Q: What does r2SCAN+rVV10 give for Ni substituting for Co (site 3 of 3) in RuCo5Al6 [Cmmm] (5% Ni)?
A: The DOS within ~0.4 eV of EF is 0.289 states/eV per atom.